Calculated properties

When BaSb2S4 [C2/m] is calculated with HSE06, the theoretical minimum direct band gap is 0.85 eV.